According to ωB97X-D3(BJ), the reactant complex of the gas-phase protolysis WH2Cp2 + CH3C(O)OH → WH(CH3C(O)O)Cp2 + H2 (singlet state) has a length of the W–H bond that is cleaved in the reaction of 1.71 Å, a W–H Mayer BO (bond cleaved in the reaction) of 0.88, a length of the H–O bond that is cleaved in the reaction of 0.99 Å, a H–O Mayer BO (bond cleaved in the reaction) of 0.89, a W-O internuclear distance for the bond formed in going from reactants to products of 3.70 Å and a W-O Mayer bond order (bond formed by the reaction) of 0.00.